{"compound": "free-standing (001) slab of tetragonal (P42/nmc) Hf₀.₅Zr₀.₅O₂ with 6 cation layers", "system": "orientation referred to a 3.6 Å × 3.6 Å × 5.2 Å cell, cation planes alternately Hf and Zr, peroxide formed by adding 1 O per 26 Å² to each face", "method": "r2SCAN+rVV10", "remark": "not checked against measurements", "surface formation energy (mean of both faces, relative to the crystal and free O2 at 0 K) [J/m^2]": 1.7, "E − E_ref (ref.: bulk monoclinic P21/c with isolated O₂ at 0 K) [meV per cation]": 536.6, "polymorph energy of the bulk from which the slab was cut, measured from the monoclinic (P21/c) bulk [meV per cation]": 94.5, "reaction energy per O added to the bare film as a peroxide from O₂ (negative if favourable) [eV]": -0.072, "magnitude of the vacuum-level step across the film [eV]": 0.00, "ΔIP vs. bare film (bulk VBM reference, mean of both surfaces) [eV]": -0.02}